DFT results

compound & symmetry & case & method & remark & result \\
\hline
La$_4$NiPdN$_4$ & Cmmm & - & PBEsol & - & mean atomic volume 17 A^3/atom \\
CsRbLiSb & P2$_1$/m & - & AM05 & - & mean atomic volume 41 A^3/atom \\
Ta3VIr2 & Fmm2 & - & HSE06 & - & mean atomic volume 17 A^3/atom \\
C$_{34}$H$_{44}$ & P-1 & at 4.5 GPa & HISS & - & computed band-gap energy 2.0 eV \\
CuTaF$_6$ & P4$_2$/mcm & - & HSE06 & - & computed band-gap energy 3.8 eV \\
AgCuAl$_3$ & Imm2 & - & PET-OMat-S (machine-learned potential) & - & ΔH$_f$ 0.0 eV per atom \\
KAsS$_3$ & Immm & - & mBJ & doubtful & direction-averaged hole mass m$_h$ (harmonic mean) 1.434 mₑ \\
Rb$_5$RhTeO$_2$ & P4/mmm & - & PBEsol & - & ΔH$_f$ -1.0 eV per atom \\
Ni2GeSi & P4/nmm & - & HSE06 & doubtful & DOS within ~0.2 eV of E$_F$ 0.218 states/eV per atom \\
Mn$_2$AlGaN & P4/mmm & same cell size and shape as Mn$_2$RuGaN & rSCAN & - & DOS within ~0.2 eV of E$_F$ 0.521 states/eV per atom; spin polarization near the Fermi level -9.53 %; largest single-site spin moment (m$_{max}$) 2.674 μB \\
InB$_6$N$_4$As$_3$ & Imm2 & -1.6% (010) biaxial strain & r²SCAN & - & unit cell dimension a 2.996 Å; cell length b 3.073 Å; lattice parameter c 30.54 Å; density 5.439 g/cm3; average nearest-neighbor distance ⟨d$_{NN}$⟩ 1.807 Å; shortest In–X distance (X in the first shell) 2.115 Å \\
ordered Ga$_{0.2}$Al$_{0.8}$As & I-4m2 & uniaxial strain ε = -1% along [110] & vdW-DF & - & CBM effective mass 0.35 mₑ \\
Ba3SrMg4 & P4/mmm & +3% uniaxial strain along [001], other dimensions held & LDA & doubtful & energy difference ΔE with respect to the unstrained lattice 3.062 meV per atom \\
FeAu$_4$Cu$_3$ & Pmmm & - & HSE06 & doubtful: it relaxed to a cell whose proportions differ from the given one's by over 8% & DOS within ~0.2 eV of E$_F$ 0.233 states/eV per atom; spin polarization near the Fermi level 0.65 %; largest single-site spin moment (m$_{max}$) 3.441 μB \\
AgMnInTe$_3$ & Cm & 120° magnetic spiral & PBEsol+U & - & largest single-site spin moment (m$_{max}$) 4.481 μB; energy relative to the ferromagnetically initialized state -8.545 meV per Mn atom \\
CaCo$_3$V$_4$O$_{12}$ & Im-3 & - & HSE06 & doubtful: the run may have ended in a false, metastable or unconverged electronic or spin state & magnetic moment per atom 0.3 μB/atom \\
VSn$_3$S$_3$Se$_5$ & Pm & - & r²SCAN+rVV10 & - & mean atomic volume 24 A^3/atom \\
CaMg$_5$AlGa & C2/c & - & HSE06 & - & mean atomic volume 24 A^3/atom \\
Co2Au6Ni & Fmmm & - & EAM (force field) & - & lowest optical-branch frequency at the BZ center (negative for an imaginary mode) 68.13 cm⁻¹ \\
HgPt$_5$Pd$_2$ & I4/mmm & - & HSE06 & - & ΔH$_f$ -0.1 eV per atom \\
scheelite SrWO$_4$ & - & uniaxial strain ε = -1.5% along [110] & r²SCAN & - & CBM effective mass 3.08 mₑ \\
In$_2$Al$_4$PSb$_5$ & Cm & -2.4% (001) biaxial strain & PBEsol+D3 & - & computed band-gap energy 0.5 eV \\
Ag2 Ce1 K2 S4 & No. 12 & uniaxial [001] strain of -4.5%, laterally clamped & PBEsol & - & computed direct band gap 0.560 eV \\
SiSe$_2$ & P-3m1 & +1.5% (0001) biaxial strain & LDA & - & direction-averaged hole mass m$_h$ (harmonic mean) 0.772 mₑ; energy difference ΔE with respect to the unstrained lattice 5.468 meV per atom; average of the two in-plane principal stresses (tension taken as positive) 2.794 GPa \\